Calculated properties

intermetallic MgNiCu2 [I4/mmm] by r²SCAN => 3d orbital population per Ni atom (occupied states) 9.1, mean energy of the filled nickel 3d states measured from the Fermi level -1.34 eV, 3d orbital population per Cu atom (occupied states) 9.8, mean energy of the filled copper 3d states measured from the Fermi level -3.09 eV
Ag5Br2F5 [P-1] by r²SCAN => formation enthalpy -0.99 eV/atom
ScMg2ZrCu2Au2 [P-4m2] by r²SCAN => 5d orbital population per Au atom (occupied states) 9.6, mean energy of the filled gold 5d states measured from the Fermi level -5.34 eV
intermetallic WRu3 [P-6m2] by HSE => calculated E_g 0.00 eV
calcium ruthenium iridium silicide (Ca2RuIr3Si4) [P-4m2] by r²SCAN => imaginary part of the interband dielectric function at 0.5 eV 52, imaginary part of the interband dielectric function at 0.75 eV 39, imaginary part of the interband dielectric function at 1 eV 29, imaginary part of the interband dielectric function at 1.25 eV 25, imaginary part of the interband dielectric function at 1.5 eV 21, imaginary part of the interband dielectric function at 2 eV 18
intermetallic ZrTiCu [I4mm] by r²SCAN => shortest Ti–Cu distance 2.62 Å, shortest Zr–Cu distance 2.93 Å
rubidium lithium vanadium bromide (Rb2LiVBr6) [C2/m] by r2SCAN+U+rVV10 => shortest V–Br distance 2.55 Å, shortest Li–Br distance 2.66 Å, shortest Rb–Br distance 3.58 Å
FeNiIr2 [I-4m2] by r²SCAN => bare Drude plasma energy 4.00 eV, smallest principal value of unscreened ħω_p 3.75 eV, LSPR quality factor −ε′/ε″ (λ = 633 nm) 0.04, absorptance averaged over the solar spectrum in the opaque limit 32 %, luminous transmittance of a 10 nm thick film 8 %, hyperbolic window width 0.00 eV
potassium scandium bromide (K3ScBr6) [P21/c] by r²SCAN => r2SCAN E_g w/o SOC 3.80 eV
magnesium iridium phosphide (MgIrP) [P21/c] by r²SCAN => electronic DOS at the Fermi energy 0.13 per eV per atom
thallium calcium cadmium chloride (Tl2CaCdCl6) [P4mm] by r2SCAN+rVV10 shifted to the HSE06 gap => RI at 589 nm (polarization ⊥ c) 1.89, refractive index at 589 nm for light polarized along c 1.88
Ca2Ti3O8 [P63mc] by r²SCAN => electron DOS effective mass 5.3 m0, effective density of states in the conduction band at 300 K 3.1e+20 per cm³, energy of the next conduction band above the lowest one 0.00 eV, effective hole mass 6.9 m0, valence-band density-of-states effective mass 19 m0, VB effective density of states at 300 K 2.1e+21 per cm³
yttrium zirconium germanide (Y2ZrGe2) [P4/mbm] by r²SCAN => cell volume per atom 23.0 Å³/atom
intermetallic AgZn3 [Pmmn] by r²SCAN => Ag 4d partial density of states at the Fermi level per eV per Ag atom 0.036, Zn 3d partial density of states at the Fermi level per eV per Zn atom 0.004
Na2BaTiSe4 [I-42m] by HSE => calculated E_g 2.53 eV
lithium niobium oxide (Li2Nb4O11) [C2/c] by r²SCAN => electron DOS effective mass 3.2 m0, effective density of states in the conduction band at 300 K 1.5e+20 per cm³, energy of the next conduction band above the lowest one 0.10 eV, effective hole mass 2.8 m0, valence-band density-of-states effective mass 3.1 m0, VB effective density of states at 300 K 1.4e+20 per cm³
intermetallic Zr3Pd3ZnIn2 [Amm2] by r²SCAN => rigidity modulus 57.5 GPa, modulus of elasticity 151 GPa, Poisson's ratio σ 0.31, calculated density 8.76 g cm⁻³, bulk modulus B 133 GPa, A_U 0.23
cesium zinc plutonium telluride (Cs2Zn2PuTe4) [C2/m] by r2SCAN+rVV10 => Fermi-level DOS including spin-orbit effects 0.43 per eV per atom
calcium magnesium vanadium oxide (Ca3Mg2V3O12) [I41/acd] by r2SCAN+U => electron effective mass in the ab plane 34 m0, c-axis electron effective mass 12 m0
intermetallic SrCaPt2Zn [Imm2] by r²SCAN => Sr 4d partial density of states at the Fermi level per eV per Sr atom 0.47, Ca 3d partial density of states at the Fermi level per eV per Ca atom 0.30, Pt 5d partial density of states at the Fermi level per eV per Pt atom 0.16, Zn 3d partial density of states at the Fermi level per eV per Zn atom 0.010
Tl2(IO3)3 [P-1] by r²SCAN => mean Tl Bader volume 26.4 Å³, mean I Bader volume 16.1 Å³, mean O Bader volume 16.0 Å³
Cd2TeS [I-42d] by r2SCAN+SOC => valence-band Δ_SO 0.48 eV, valence-band spin splitting Δ_v 0.00 meV, α (VB spin splitting) 0.05 eV Å, conduction-electron spin splitting 0.00 meV
SrLaCuTeS2 [Cmcm] by r2SCAN+rVV10 => centroid of the occupied Te 5s PDOS (E_VBM = 0) -10.85 eV, 5p orbital population per Te atom (occupied states) 4.9, centroid of the occupied Te 5p PDOS (E_VBM = 0) -2.41 eV, 3p orbital population per S atom (occupied states) 5.0, centroid of the occupied S 3p PDOS (E_VBM = 0) -2.86 eV
AgAu2Al2 [P-1] by r²SCAN => shortest Au–Al distance 2.62 Å, shortest Ag–Al distance 2.69 Å
intermetallic Mg5HfPd4 [P4/mmm] by r²SCAN => net magnetization 0.00 μ_B/atom
cesium lithium osmium hydride (CsLiOsH6) [Cm] by HSE => calculated minimum vertical gap between the valence and conduction bands 3.00 eV, calculated E_g (with SOC) 2.16 eV, calculated spin-orbit-corrected direct band-gap energy 2.88 eV
zinc telluride (ZnTe) [P42/mnm] by r²SCAN => r2SCAN E_g w/o SOC 1.98 eV; vs experiment: ZnTe (F-43m): band gap = 2.3 eV (300 K)
Rb2NpO2Cl4 [C2/m] by r2SCAN+rVV10 shifted to the HSE06 gap => long-wavelength limit of the optical refractive index n_∞ 1.72, high-frequency dielectric constant ε_∞ 2.96, optical constant n at 589 nm 1.75, long-wavelength refractive-index anisotropy 0.031, birefringence (λ = 589 nm) 0.050, Abbe value 33
intermetallic Ru5GaAl4 [P4/mmm] by r²SCAN => plasma frequency 7.27 eV, v_F,rms 5.83 ×10⁵ m/s, λ × ρ_0 6.20 ×10⁻¹⁶ Ω m², lowest Drude plasma frequency 6.89 eV, Drude plasma energy (maximum over directions) 7.45 eV, ρ_0λ along the best axis 5.86 ×10⁻¹⁶ Ω m²
hafnium molybdenum sulfide (Hf9Mo4S) [P63/mmc] by r²SCAN => formation enthalpy -0.31 eV/atom
intermetallic Mg2Ni2In [C2/c] by r²SCAN => imaginary part of the interband dielectric function at 0.5 eV 94, imaginary part of the interband dielectric function at 0.75 eV 60, imaginary part of the interband dielectric function at 1 eV 37, imaginary part of the interband dielectric function at 1.25 eV 31, imaginary part of the interband dielectric function at 1.5 eV 25, imaginary part of the interband dielectric function at 2 eV 19
intermetallic Ag3Al5 [Cm] by r²SCAN => B_0 101 GPa